Calculated properties

Task: estimate the RPBE//rev-vdW-DF2 result for the reaction Ru(EtCp)* + O* → Ru(cyclo[C(CH2CH3)CCHCHCH])* + OH* on Ru(10-15) (remark: this method puts whole depositions too far uphill).
Answer: surface reaction energy ΔE, each adsorbate in its own cell 0.70 eV

Task: estimate the r2SCAN+rVV10 result for the reaction [CH3S]* + Mo(CO)6 → [CH3S]Mo(CO)5* + CO at a full inhibitor layer of methanethiol (bound by MeSH → CH3S* + ½ H2; 8.1 per nm²) on clean (110) facet of W (supercell area of 1.48 nm²) (remark: not checked against measurements; a product has no bond to the surface, and might desorb).
Answer: adsorbed-product state energy with respect to the isolated reactants 1.21 eV and reaction energy including product desorption, relative to the separated reactants 1.41 eV

Q: What does HSE06-D3(BJ)//r2SCAN+rVV10 give for the reaction [C4H9O3P]H* + MoO2Cl2 → [C4H9O3P]MoO2Cl* + HCl at a full inhibitor layer of butylphosphonic acid (bound by BuPO3H2 + H* → PC4H10O3* + H2; 5.1 per nm²) on Si(100)-(2×1), with one H on each dimer atom (1.18 nm² cell) (remark: not checked against measurements; a chelated product may be lower)?
A: The reaction energy including product desorption, relative to the separated reactants is 1.60 eV.

Task: estimate the PBE0-D3(BJ) on r2SCAN+rVV10 geometries result for the reaction Si-C + H2O → Si-OH + H-C of one molecule with one Si-C bond in hydrogenated amorphous silicon carbonitride (SiCN:H) with 39% H (modelled as Si36N22C28H54) (at one 1.92 Å bond picked for a low transition state, with the attacked Si bonded to 2 N and 2 C, and the leaving C to 1 H and 3 Si at angles of 93°, 102° and 146° to the bond) (remark: the same calculation in r2SCAN+rVV10 missed its lab check on reaction energies; the glass is a bond-switching model).
Answer: overall reaction energy from the free gas molecule and guest-free glass to the product (negative if downhill) -1.03 eV

Q: What does optB88-vdW//rev-vdW-DF2 give for *CH2NC decomposition to *CH2 + *CN over the Ni/Si-terminated (010) facet of NiSi (lattice constants b < a < c) (remark: not checked against measurements)?
A: The surface reaction energy ΔE, each adsorbate in its own cell is -0.50 eV.

Q: What does rev-vdW-DF2 give for the dissociation of adsorbed CH2NH into adsorbed CH2 and NH on the Si-terminated Mo5Si3(110) surface (remark: not checked against measurements)?
A: The surface reaction energy ΔE, each adsorbate in its own cell is -0.43 eV.

Task: estimate the r2SCAN+rVV10//rev-vdW-DF2 result for *AlH2Cl → *AlHCl + *H on RuAl(100) (Al-terminated) (remark: this method puts whole depositions too far uphill).
Answer: surface reaction energy ΔE, each adsorbate in its own cell 0.92 eV

Task: estimate the RPBE//r2SCAN+rVV10 result for the reaction O-H* + O-AlMeCl* → (O)2AlCl* + CH4 (later ligand exchange; following O-H* + AlMe2Cl → O-AlMeCl* + CH4; the grafted Al is bonded to one O and two OH of the surface) on (0001)-oriented α-Al2O3 with a hydroxylated surface, 15.3 bridge-bonded OH per nm² (surface supercell of 1.37 nm²) (remark: not checked against measurements).
Answer: energy change of reaction, final state = separated products -1.70 eV, pre-desorption reaction energy (to adsorbed products) -1.64 eV and energy cost of desorbing the gaseous product from the surface -0.07 eV

Task: estimate the r2SCAN+rVV10 result for the reaction SiH(NMe2)3 → SiH(NMe2)2* + NMe2* (SiH(NMe2)3 = tris(dimethylamino)silane) on bare Cu(111) (0.88 nm² cell) (remark: not checked against measurements).
Answer: adsorbed-product state energy with respect to the isolated reactants -0.99 eV

Q: What does optB88-vdW//rev-vdW-DF2 give for the reaction Ir(hfac)* + H* → Ir* + Hhfac* on Ir(211) (Hhfac: hexafluoroacetylacetone (enol), hfac: hexafluoroacetylacetonate) (remark: this method puts whole depositions too far uphill)?
A: The surface reaction energy ΔE, each adsorbate in its own cell is 0.38 eV.

Task: estimate the rev-vdW-DF2 on r2SCAN+rVV10 geometries result for the reaction P-O + HCl → P-Cl + H-O of one molecule with one P-O bond in phosphosilicate glass with one P to eight Si (modelled as Si32P4O74) (at one 1.58 Å bond picked for a low transition state, with the attacked P bonded to 4 O, and the leaving O to 1 P and 1 Si at an angle of 137° to the bond) (remark: the same calculation in r2SCAN+rVV10 missed its lab check on reaction energies; the glass is a bond-switching model).
Answer: overall reaction energy from the free gas molecule and guest-free glass to the product (negative if downhill) 0.09 eV

Task: estimate the RPBE//r2SCAN+rVV10 result for the reaction H* + H* → H2(g) (recombinative desorption) at neighbouring atoms of two dimers in one row (Si-H and Si-H) on Si(001)-2×1:H with one Sn substituent at the partner site of the first atom's dimer (surface supercell of 2.36 nm²) (remark: not checked against measurements).
Answer: energy change of reaction, final state = separated products 2.09 eV, pre-desorption reaction energy (to adsorbed products) 2.11 eV and energy cost of desorbing the gaseous product from the surface -0.02 eV

Q: What does RPBE//rev-vdW-DF2 give for the reaction Al(N(CH3)2)2(Cp)* → Al(N(CH3)2)(Cp)* + N(CH3)2* on Al-terminated θ-CuAl2(001) (remark: this method puts whole depositions too far uphill)?
A: The surface reaction energy ΔE, each adsorbate in its own cell is -0.08 eV.

Task: estimate the RPBE//rev-vdW-DF2 result for the dissociation of adsorbed SiH2Cl2 into adsorbed SiHCl2 and adsorbed H on the Ru/Si-terminated (110) surface of CsCl-type RuSi (remark: not checked against measurements).
Answer: surface reaction energy ΔE, each adsorbate in its own cell -0.04 eV

Q: What does r2SCAN+rVV10//rev-vdW-DF2 give for the reaction acac* + N2H4* → Hacac* + NH2NH* on Rh(111) (Hacac: acetylacetone (enol), acac: acetylacetonate) (remark: not checked against measurements; the slab's lower magnetic state isn't used)?
A: The surface reaction energy ΔE, each adsorbate in its own cell is -0.32 eV.

Q: What does optB88-vdW//rev-vdW-DF2 give for the reaction CoO(Cp)* → Co(Cp)* + O* on Co(0001) (remark: this method puts whole depositions too far uphill)?
A: The surface reaction energy ΔE, each adsorbate in its own cell is 0.01 eV.

Task: estimate the RPBE//rev-vdW-DF2 result for the breakup of surface-bound CH3CH2CH3 into an adsorbed CH3CH2CH2 fragment and one hydrogen adatom on the scandium/silicon-terminated (010) face of ScSi (c the shortest axis, b the longest) (remark: not checked against measurements; the program warned about an electronic state).
Answer: surface reaction energy ΔE, each adsorbate in its own cell 0.07 eV

Task: estimate the rev-vdW-DF2 result for the reaction HCOOH* → CHOH* + O* on Mo(110) precovered with 6.2 O per nm² (1.12 nm² cell) (remark: not checked against measurements; the layer rearranges into a higher form than its reference, and a lower one may exist).
Answer: surface reaction energy ΔE, each adsorbate in its own cell -1.07 eV

Task: estimate the rev-vdW-DF2 result for the splitting of surface-bound CH3CCH into surface-bound CH3CC and H on the Al/Ni-terminated (110) face of NiAl already carrying 12.8 adsorbed aluminum atoms per square nanometer (A = 0.94 nm²) (remark: not checked against measurements).
Answer: surface reaction energy ΔE, each adsorbate in its own cell 0.73 eV

Q: What does rev-vdW-DF2//r2SCAN+rVV10 give for the reaction HfCl4 → HfCl3* + Cl* at a full inhibitor layer of benzenethiol (bound by PhSH + OH* → C6H5S* + H2O; 4.2 per nm²), less one molecule per cell, on amorphous HfO2 surface bearing 6.7 OH groups per nm² (supercell area of 1.19 nm²) (remark: not checked against measurements; one patch of a glass that a learned potential made)?
A: The adsorbed-product state energy with respect to the isolated reactants is -0.25 eV.

Task: estimate the r2SCAN+rVV10 result for the reaction O-H* + Ru(acac)3 → O-Ru(acac)2* + Hacac (Ru(acac)3 = tris(acetylacetonato)ruthenium) on amorphous TiO2 with 4.1 OH per nm² (1.46 nm² cell) (remark: not checked against measurements; one patch of a glass that a learned potential made).
Answer: adsorbed-product state energy with respect to the isolated reactants -1.32 eV, reaction energy including product desorption, relative to the separated reactants 0.54 eV, ΔE_r for non-interacting reactants going to non-interacting products, with the surface annealed -0.48 eV and reaction energy for desorption of the gaseous product 1.86 eV

Task: estimate the rev-vdW-DF2 result for the reaction Ti(CH3CH(CH3)O)2(NH3)* → Ti(CH3CH(CH3)O)(NH3)* + CH3CH(CH3)O* on N/Ti-terminated TiN(100) (remark: this method puts whole depositions too far uphill).
Answer: surface reaction energy ΔE, each adsorbate in its own cell 1.45 eV

Q: What does r2SCAN+rVV10//rev-vdW-DF2 give for the reaction Co(EtCp)* + H* → Co* + EtCpH* on Al/Co-terminated CoAl(110) (EtCpH: 1-ethylcyclopentadiene) (remark: this method puts whole depositions too far uphill; the energy of spin polarization is rev-vdW-DF2's; the program warned about an electronic state; the slab's lower magnetic state isn't used)?
A: The surface reaction energy ΔE, each adsorbate in its own cell is 1.09 eV.

Task: estimate the rev-vdW-DF2 result for the elementary step Si2H6* + Br* → SiH3SiH2* + HBr* on TiSi(210) with Si termination (b < c < a setting) (remark: not checked against measurements; an adsorbate has partly split).
Answer: surface reaction energy ΔE, each adsorbate in its own cell 0.96 eV